Within r2SCAN meta-GGA, rhombohedral Ge1 I3 Li1 (R3c) is found to have an electronic permittivity of 6.97.
Within HSE06 hybrid DFT, orthorhombic Cs1 Sn2 Te4 Tl1 (I222) is found to have a calculated least direct gap of 0.99 eV.
orthorhombic antimony sulfide iodide (SbSI) (Pnma) was studied in HSE06+D3, where its formation energy equals -0.36 eV per atom. When SbSI (phase not stated) is measured, the formation enthalpy is -25.4 kcal/mol (vapour pressure measurement).
Within r2SCAN+U, orthorhombic Al1 Co2 Li1 O4 (Pmn21) is found to have a largest atomic moment of 2.48 μB, a magnetisation of 0.00 T and a lead of parallel spins over the best other order of -28 meV per magnetic atom.
tetragonal Ac1 Bi2 Na1 Te1 (P4/nmm) was studied in rev-vdW-DF2, where its density equals 8.21 g/cm³, its energy above competing phases equals 13 meV/atom and its states at Fermi level equals 0.39 per eV per atom.
Within r2SCAN meta-GGA, tetragonal Fr1 La1 O2 (I-42d) is found to have a volume of 27.1 Å³ per atom.
Within r2SCAN meta-GGA, VCo3B4 (Pmm2) is found to have a net magnetic moment of 0.00 μB per atom.
tetragonal Ba1 Bi4 K1 Pd4 (P4mm) was studied in r2SCAN, from the Fermi surface, where its mean plasma frequency equals 3.48 eV.
Within r2SCAN meta-GGA, orthorhombic K2 Lu2 O6 Sn1 (Cmcm) is found to have a density of 6.00 g/cm³, an energy above competing phases of 35 meV/atom and a cohesive energy of 5.49 eV/atom.
rhombohedral Os1 Re3 Si1 V3 (R-3m) was studied in r2SCAN meta-GGA, where its formation energy equals -0.41 eV per atom.
Within r2SCAN meta-GGA, orthorhombic Ca1 F4 Mg1 (Cmc21) is found to have a static dielectric constant of 11.5.
orthorhombic As2 Cs2 Ga2 O7 (Imm2) was studied in r2SCAN+rVV10, where its formation energy equals -1.88 eV per atom.
Within r2SCAN meta-GGA, rhombohedral silver niobium oxide (AgNbO3) (R-3c) is found to have a formation energy of -2.07 eV per atom.
Within phonons alone in PBEsol, at 300 K, cubic N1 Th3 Tl1 (Pm-3m) is found to have a mean free path of electrons at 300 K of 4.8 nm.
Within PBEsol, quasi-harmonic to first order, tetragonal As1 Mg1 Pd5 (P4/mmm) is found to have a mean linear thermal expansion at 300 K by PBEsol of 11.0 10⁻⁶/K, a mean linear thermal expansion from 300 to 1000 K by PBEsol of 11.5 10⁻⁶/K, a mean Grüneisen parameter at 300 K by PBEsol of 2.01 and a thermal pressure coefficient at 300 K by PBEsol of 5.12 MPa/K.
tetragonal In1 P1 Pd5 (P4/mmm) was studied in DFT (PBEsol), where its resistivity at 300 K equals 11.5 μΩ cm.
hexagonal lead(II) telluride (PbTe) (P63/mmc) (temperature: 600, bands: hse06, doping: 20) was studied in Boltzmann transport at a constant relaxation time (r2SCAN's bands fitted to HSE06's, with spin-orbit coupling), where its Seebeck coefficient with 10²⁰ electrons per cm³ at 600 K from the bands alone equals -111 μV/K, its conductivity mass with 10²⁰ electrons per cm³ at 600 K equals 0.22 mₑ, its complexity factor with 10²⁰ electrons per cm³ at 600 K equals 2.9, its peak power factor with electrons at 600 K for 10 fs equals 16.4 μW/(cm K²), its peak power factor with electrons at 600 K for 10 fs along the best axis equals 18.4 μW/(cm K²) and its ratio of the best axis's peak power factor with electrons at 600 K to the worst axis's at that doping equals 1.3.
Within DFT (PBEsol), tetragonal Pb1 Sb2 Sr1 (P4/mmm) is found to have a net magnetic moment of 0.00 μB per atom.
Within r2SCAN meta-GGA, rhombohedral Cs1 Pb7 (R-3m) is found to have a density of 8.80 g/cm³, an energy above competing phases of 69 meV/atom, a cohesive energy of 2.62 eV/atom and a states at Fermi level of 0.51 per eV per atom.
Within DFT (PBEsol), SrWN3 (P1) is found to have a formation energy of -0.76 eV per atom.
tetragonal Ge1 Hg1 Li2 Te4 (I-4) was studied in r2SCAN+rVV10, where its volume equals 31.1 Å³ per atom.
rhombohedral As1 K1 P2 Zn4 (R-3m) was studied in r2SCAN meta-GGA, where its mean electron effective mass equals 0.32 electron masses.
Within r2SCAN meta-GGA, hexagonal Po1 Sn1 Th2 (P-6m2) is found to have a volume of 35.0 Å³ per atom.
Within a switching path (energies and Berry phases in r2SCAN+rVV10), orthorhombic lithium thioantimonate (Li3SbS4) (Pmn21) is found to have an ideal switching field of 34.2 MV/cm and an ideal switching field over the depolarising field P/ε0 of 5.19 %.